First-principles data

Calculations on one impact of a neutral 25 eV Ar atom on β-Si$_3$N$_4$ (0001) with surface densities of 6.0 Si–H and 6.0 NH per square nanometre (incident along the normal, on a line that passes 0.10 Å from H 0.6 Å above the top and 0.53 Å from N 0.2 Å below the top, slab at 0 K, at the moment of the greatest force on the projectile) with RPBE on r2SCAN geometries (remark: not checked against measurements; one trajectory, not a mean) yield a potential energy (relative to the slab at rest and the projectile far away) of 10.87 eV.
With RPBE on r2SCAN geometries, we obtain for one impact of a neutral 25 eV Cl atom on Si(100)-2×1 fully covered by Cl-Si-Si-Cl dimers (incident along the normal, on a line that passes 1.91 Å from Si 1.2 Å below the top and 0.14 Å from Si 2.5 Å below the top, slab at 0 K, at the moment of the greatest force on the projectile) (remark: not checked against measurements; one trajectory, not a mean) a potential energy (relative to the slab at rest and the projectile far away) of 11.73 eV.
Calculations on one impact of a neutral 5 eV H atom on pristine (100)-oriented Si$_{0.5}$Ge$_{0.5}$ surface with p(2×2)-ordered asymmetric dimers (incident along the normal, aimed at a point 0.1 Å from the highest Si atom, on a line that passes 0.10 Å from Si 0.9 Å below the top and 1.97 Å from Ge 3.1 Å below the top, slab at 0 K, at the moment of the greatest force on the projectile) with RPBE on r2SCAN geometries (remark: not checked against measurements; one trajectory, not a mean) yield a potential energy (relative to the slab at rest and the projectile far away) of 4.93 eV.